DFT-r2SCAN run on In-Ga-Zn oxide (amorphous, 1:3:2 metal atomic ratio), Zn atom (bonded to 4 O at 1.92 to 2.11 Å), quenched sample no. 2, free of defects (remark: such values missed their lab check; a learned potential made the glass) finished: QCC C_Q for Zn-67 = 27.5 MHz, EFG asymmetry parameter η = 0.77
harmonic transition-state theory on r2SCAN+rVV10//rev-vdW-DF2 run on reaction Ru(cymene)(tmm)* + O* → Ru(cyclo[C(C(CH3)2)CHCHC(CH3)CHCH])(tmm)* + OH* on Ru(0001), cymene: p-cymene, tmm: trimethylenemethane (remark: the same calculation in rev-vdW-DF2 missed its lab check on barriers; only an estimate, as no saddle converged) finished: log10 of the forward rate constant in s⁻¹ at 200 °C, per site at unit coverages = -1.7, log10 of the forward rate constant in s⁻¹ at 300 °C, per site at unit coverages = 0.8, log10 of the forward rate constant in s⁻¹ at 400 °C, per site at unit coverages = 2.6, log10(k_rev/s⁻¹) at 300 °C, per site at unit coverages = -22.2
r2SCAN+rVV10 run on sp²-hybridized amorphous BN, one NH3 molecule, bottleneck geometry for a single cell: centre to nearest atom of the empty glass 2.24 Å, ring composition 8 B and 8 N, shortest guest–glass separation H···N 2.07 Å (remark: the glass is a bond-switching model; for the intact gas, which may also react with the glass; a lower path may be missing) finished: diffusion jump length λ = 2.8 Å, greatest start-to-end displacement of an atom of the glass matrix in the activated hop = 0.4 Å, E_TS − E(shallower site) for that single hop at coarser settings = 0.73 eV, diffusion barrier of that individual hop from its more stable site, with coarser settings = 1.42 eV
DFT-r2SCAN run on beta-Si3N4 (space group P63/m), interstitial N, net spin 0 μB at charge -1 and 1 μB at charge -2, in a metastable form at charge -1 (remark: one charge is never the lowest (negative U)) finished: ΔQ in the one-dimensional configuration coordinate diagram (-1/-2) = 2.13 amu^½ Å, largest atom displacement on changing charge state, -1/-2 = 0.31 Å